r²SCAN gives tetragonal intermetallic ZrTa2W (space group P4/mmm, no. 123) a quadrupole coupling size (Ta) of 553 MHz, a highest NQR line (Ta) of 118 MHz, a field gradient Vzz (W) of 3.66 ×10²¹ V/m² and a field gradient's asymmetry (W) of 0.00. r²SCAN gives NbMnNi14 (space group P4/mmm) a quadrupole coupling size (Mn) of 5.76 MHz and a highest NQR line (Mn) of 1.73 MHz. r2SCAN+rVV10 gives triclinic C16H13NO3S (space group P-1, no. 2) a quadrupole coupling size (S) of 13.8 MHz and a highest NQR line (S) of 6.92 MHz. r2SCAN+rVV10 predicts that tetragonal C8H9BCuF6N4 (space group P4/nbm, no. 125) has a quadrupole coupling size (N) of 3.40 MHz and a highest NQR line (N) of 2.92 MHz.